First-principles data

Within r2SCAN, the Si 2p core level of gadolinium rhodium silicide GdRh₂Si₂ (I4/mmm) (reference: silicon, in space group 227) is found to have a core-level binding energy referenced to the Fermi level of 98.95 eV, a XPS chemical shift of 0.16 eV, an initial-state BE shift of 0.41 eV and a final-state contribution to the core-level shift of -0.26 eV.